Calculated properties

[PBEsol on HSE06 geometries] GaN, N monovacancy (VN), charge 0, spin 1/2, about Cs symmetry, nucleus: Ga with 4 N at 1.94 to 1.96 Å, 6.05 Å from the atom with the most spin, mean of 2 alike (remark: the isotropic part lacks core polarization): A_iso(⁶⁹Ga) = 32.2 MHz, dipolar hyperfine coupling T(⁶⁹Ga) (A∥ = A_iso + 2T) = 2.20 MHz